{"formula": "PdCu4In3", "sg": "P3m1, #156", "xc": "PET-OMat-S (machine-learned potential)", "bulk modulus K [GPa]": 77}